Calculated properties

Mg₂(SeO₃)F₂ in Pnma, no. 62, magnesium self-interstitial by r²SCAN with HSE06 band edges (remark: further charges may be stable) → ZPL for capture of a valence-band hole (initial charge state +1) 3.49 eV, structural relaxation energy after a defect of charge +1 captures a hole 2.27 eV, ⟨ħω⟩ (h⁺ capture, initial q = +1) 42 meV, S (Huang–Rhys, lower bound) for h⁺ capture at q = +1 53.7, classical energy barrier for hole capture by multiphonon emission at charge +1 0.17 eV, peak photon energy emitted if hole capture by the +1 charge state is radiative 1.23 eV
(112̄6)-oriented WO₃ surface in R3̄c, no. 167, terminated by a half-occupied layer of O over a half-occupied layer of W, a half-occupied layer of O and O, from the bulk band edges by HSE → electron affinity (EA) 7.0 eV; vs experiment: WO3 (P21/c): electron affinity 6.4 eV